Calculations on Ta2Ru3Al3 (space group Pmmm, No. 47) (constrained to the Ta2Ru3Co3 lattice) with GGA-PBE yield an electronic density of states near the Fermi level (within about 0.2 eV) of 0.702 states/eV per atom.